Calculated properties

According to LDA, the (010) surface of Bi3InS6 in P21/m (6.0 Å film) has a conduction band minimum below the vacuum level of 4.5 eV.
At the r²SCAN level, Fr4HfTe4 in I-42m, no. 121 shows an average volume per atom of 54 Å^3/atom.
According to r²SCAN, the (110) surface of MgSc3In2 in P4/mmm (5.0 Å film) has a WF of 4.1 eV.
According to EAM (force field), the (110) surface of Co2PtNi2 in I4/mmm (5.5 Å film) has a γ_surf of 2.2 J/m².
At the v2-sregTM level, I replacing Te in HfTiSe3Te in P3m1, no. 156 (1 in 4) shows a density of states N(E) averaged over approximately E_F ± 0.4 eV of 0.450 states/eV per atom.
According to r²SCAN, In replacing Ga (site 1 of 2) in Ga2AlAs3 in C222_1, no. 20 (1 in 8) has a substitution energy E_sub of 0.3 eV.
According to PET-OMat-S (machine-learned potential), SrMg5 in P6/mmm, no. 191 has a G_H of 17.95 GPa, a Hill-averaged Young's modulus of 44.71 GPa, a second-order elastic constant C11 of 52.45 GPa, a second-order elastic constant C12 of 20.11 GPa, a second-order elastic constant C13 of 15.16 GPa and a second-order elastic constant C33 of 57.51 GPa.
According to r2SCAN+D3(BJ), a neutral Pt vacancy in Cs2PtSSe in Imm2 (35-atom cell) (remark: doubtful: the moment doesn't fit the electron count, so bands are partly filled on this k-mesh) has a net spin magnetic moment per cell of 1.252 μB and a maximum site-projected spin moment of 0.139 μB.
At the r2SCAN+rVV10 level, Ba2In2O5 in P4/mmm, no. 123 shows an enthalpy of formation of -2.3 eV/atom.
At the LDA level, Ta2Ga2O2BrCl7 in P1 (remark: doubtful: it includes the strain energy of another functional's geometry) shows a mixing enthalpy with respect to C2 TaGaOCl4 and C2 TaGaOBr4 of 1.574 meV atom⁻¹.
According to HSE06, P replacing Ga (6-fold site) in β-Ga2O3 in C2/m, no. 12 (1 in 16) has a calculated highest occupied to lowest unoccupied eigenvalue gap of 2.214 eV.
At the PBEsol+DMFT level, the (010) facet of Co4Ni in Immm, no. 71 (3.5 Å film) shows a long-time d-shell moment in the paramagnet (maximum over sites) of 1.344 μB, a largest instantaneous d-shell moment m_inst of 1.779 μB and a m*/m_band of 4.253.
According to r2SCAN+D3(BJ), neutral antisite Al on the As sublattice in In4AlP3As2 in Imm2, no. 44 (30-atom cell) has a calculated width of the largest electronic gap close to E_F of 0.377 eV and a calculated highest occupied to lowest unoccupied eigenvalue gap of 0.000 eV.
According to PBEsol+DMFT, MoGe2O6 in C2/c, no. 15 has a long-time d-shell moment in the paramagnet (maximum over sites) of 1.816 μB and a largest instantaneous d-shell moment m_inst of 2.158 μB.
At the HSE06+D3(BJ) level, La substituting for Hf in 1T-HfTe2 in P-3m1 (1 in 9) shows a density of states N(E) averaged over approximately E_F ± 0.4 eV of 0.159 states/eV per atom.
According to GAM, the (10-10) facet of Zr6RuIn in R-3, no. 148 (4.7 Å film) has a density of states N(E) averaged over approximately E_F ± 0.2 eV of 1.253 states/eV per atom.